Computed values

r²SCAN run on interstitial H near the interface of pseudomorphic Si0.5Ge0.5 on Si(001), 0.0 Å into the Si from interface 1, bonded to 1 Ge + 1 Si at charge +1, bonded to 1 Si at charge -1 (remark: one site in one model; one charge is only metastable; the same calculation in HSE06 missed its lab check) finished: transition level above valence band of Si0.5Ge0.5 (0/-1) = -0.14 eV